At the rev-vdW-DF2 level, Mo3Te5Se in R3 (remark: doubtful: it includes the strain energy of another functional's geometry) shows a heat of formation of -0.22 eV per atom.

According to SevenNet-0 (machine-learned potential), tetragonal Al<sub>5</sub>Ni<sub>4</sub>Ta in P4/mmm, no. 123 has a heat of formation of -0.61 eV per atom.

According to HSE06, cubic HNZr in F-43m, no. 216 has a lowest optical phonon frequency at Γ (imaginary shown as negative) of 363.9 1/cm.

According to AM05, trirutile-type Bi<sub>2</sub>MgO<sub>6</sub> (+1% biaxial strain in the (001) plane, other dimensions held) has an elastic strain energy of 1.780 meV per atom and a ⟨σ<sub>∥</sub>⟩ (tension positive) of 2.552 GPa.

At the HISS+SOC level, AgCuSc2Se4 in I-42m (-0.75% uniaxial strain along [001]) shows a calculated energy gap of 2.66 eV.

At the PBEsol level, trigonal ordered CdSe<sub>0.5</sub>Te<sub>0.5</sub> in P3m1, no. 156 (remark: without LO-TO splitting) shows a highest phonon wavenumber at q = 0 (without LO–TO splitting) of 187 1/cm.

According to WC, tetragonal AgF<sub>4</sub>Lu in P4/mmm, no. 123 has a lowest optical phonon frequency at Γ (imaginary shown as negative) of 81.45 1/cm.

According to r2SCAN, orthorhombic InSb (indium monoantimonide) in Cmcm, no. 63 (remark: doubtful: the k-mesh, or the interpolation on it, may be too coarse) has a smallest first-neighbour distance of antimony of 2.850 Å.